Simulation summary

Crystal & Space group & System & Theory & Remark & Formation energy relative to the most stable P site in the extreme Zr-rich limit, where a native defect has zero formation energy [eV] & Formation energy relative to the most stable P site in the extreme Si-rich limit, where a native defect has zero formation energy [eV] & Defect formation energy relative to the lowest-energy P site, with chemical potentials halfway between their extremes [eV] \\
\hline
orthorhombic ZrSi$_{2}$ & Cmcm & P incorporated on the Si sublattice, the 4c Si site whose nearest neighbor is Si at 2.60 Å & RPBE & not checked against measurements & 0.03 & 0.04 & 0.03 \\